DFT results

1. SrCd2As2 in No. 164, copper replacing cadmium, 1 of 12 replaced: GGA-PBEsol calculated HOMO-LUMO gap 0.000 eV
2. Ba3Ga2(110) surface in No. 15, d_slab = 6.1 Å: r²SCAN D(E) averaged from about 0.2 eV below to about 0.2 eV above EF 0.911 states/eV per atom
3. uranyl metaborate in No. 5, sheet, 1L: LDA+U+SOC calculated band gap Eg 3.57 eV
4. Ta2Sn3Se10 in No. 2, neutral vacancy on the selenium sublattice (site 2 of 5), 30-atom host supercell, chemical potentials taken from the elemental phases: PET-MAD-S 1.6 (machine-learned potential) (remark: doubtful: it includes the strain energy of another functional's geometry) ΔEf 1.92 eV
5. WAl, (001) film, about 12 Å thick ({100} on the underlying cubic axes), with Pt for the outermost Al: GGA-PBEsol mean distance to the closest neighbouring atom 2.691 Å, thickness d from the bottommost to the topmost atom 10.06 Å, shortest interatomic distance between a substituted site and the remainder of the film 2.706 Å
6. Sc5SbSe5, (100) film, roughly 12 angstroms thick, using the ordered phase's crystallographic axes, outermost scandium atoms replaced by aluminum: optB88-vdW D(E) averaged from about 0.2 eV below to about 0.2 eV above EF 0.237 states/eV per atom
7. CsMg3CdAs3 in Pmm2, neutral F interstitial, 32-atom cell, from the pure elements: r²SCAN+SOC (remark: doubtful: it includes the strain energy of another functional's geometry) ΔEf -3.27 eV
8. Au3Ag2Sn2(110) surface in No. 12, d_slab = 7.6 Å: WC calculated band gap Eg 0.00 eV
9. CuSO4 in P-42c, neutral O interstitial, 24-atom cell: HSE total magnetization of the cell 4 Bohr magnetons, highest spin moment of any atom 0.777 Bohr magnetons
10. CrAsSe(001) surface in No. 198, d_slab = 12.1 Å: r²SCAN magnetic moment per atom 1.00 μB per atom
11. ScZrRh2 in No. 123: r²SCAN cell length a 4.632 Å, c lattice constant 3.200 Å
12. SrPtO3(110) surface in No. 63, d_slab = 12.2 Å: HSE E_vac − E_VBM 5.54 eV